Calculated properties

## TiSiO$_4$ (titanium orthosilicate) (Pmmm, #47)
r2SCAN results
hole conductivity effective mass (directional harmonic mean): 1.972 mₑ

## strontium lanthanum oxide (Sr$_2$La$_2$O$_5$) (Cmce, #64)
r2SCAN results
remark: doubtful
hole conductivity effective mass (directional harmonic mean): 1.568 mₑ